DFT results

LAK on r2SCAN geometries run on low-density a-InGaZnO4 model with ρ = 5.24 g·cm⁻³, Zn atom (neighbours O at 1.88 and 2.19 Å; H at 1.68 Å; nearest metal Ga at 2.54 Å; 1.68 Å from the defect) at an O vacancy holding one H (charge 0; as H on metal; the missing O was bonded to 1 In and 2 Zn; nearest metals Zn at 1.9 Å, In at 2.4 Å, Zn at 2.9 Å, Ga at 3.1 Å and Ga at 3.4 Å) (remark: a learned potential made the glass; the structure isn't a minimum in HSE06; this form is never the stable one in HSE06) finished: s-orbital spin population in the atom's PAW sphere = 0.077 electrons, atomic p spin population (PAW sphere) = 0.085 electrons, spin-up minus spin-down d occupation in the atom's PAW sphere = 0.003 electrons
HSE06 on r2SCAN geometries run on amorphous Ga2O3, O atom (neighbours Ga at 1.89 Å (which has 4 O), Ga at 1.95 Å (4 O), Ga at 1.99 Å (5 O); H at 1.54 Å; 1.54 Å from the defect) with the most spin in its sphere at interstitial H (charge 0; as H on metal; nearest metals Ga at 1.8 Å, Ga at 1.9 Å, Ga at 2.4 Å, Ga at 2.9 Å and Ga at 3.0 Å) (remark: a learned potential made the glass; the structure isn't a minimum in HSE06; this form is never the stable one in HSE06) finished: s-orbital spin population in the atom's PAW sphere = 0.019 electrons, atomic p spin population (PAW sphere) = 0.207 electrons